Calculated properties

Task: estimate the DFT (LDA) result for NbSe3TeW in P3m1 (remark: doubtful).
Answer: density of electronic states g(E) within roughly 0.4 eV on either side of the Fermi level 0.476 states/eV per atom

Task: estimate the TPSS result for Mn incorporated on the Ti sublattice (MnTi) in ordered Hf0.5Ti0.5C in P4/mmm (25% Mn) (remark: doubtful: the average over energy may be far from the value at the Fermi level itself, and can even change the other way).
Answer: density of electronic states g(E) within roughly 0.4 eV on either side of the Fermi level 0.167 states/eV per atom

Q: What does PBE+D3 give for InSb3Te6 in Cm?
A: The density of electronic states g(E) within roughly 0.4 eV on either side of the Fermi level is 0.221 states/eV per atom.

Q: What does DFT-PBEsol give for CSi6Sn in R3m?
A: The density of electronic states g(E) within roughly 0.4 eV on either side of the Fermi level is 0.155 states/eV per atom.